Simulation summary

* Cd$_{2}$SSe in I$\bar{4}$2d, no. 122: r²SCAN atomic volume 27.1 Å^3/atom